Within MVS, the (100) surface plane of tetragonal SrRuIrSi2 (I-4m2, #119) (6.2 Å thick) is found to have a DOS within ~0.2 eV of E_F of 0.514 states/eV per atom.